Calculated properties

formula; space group; theory; states at the Fermi level [per eV per atom]
Sc4HfZr3; C2/m; DFT-r2SCAN; 1.56